Calculated properties

HSE06 hybrid DFT run on ZrP2S6 [P4_2/m], P 2p3/2 core level finished: binding energy with respect to the top of the valence band = 130.31 eV
HSE06 hybrid DFT run on GeAs2Te4 [R-3m], Te 3d5/2 core level finished: binding energy with respect to the top of the valence band = 569.49 eV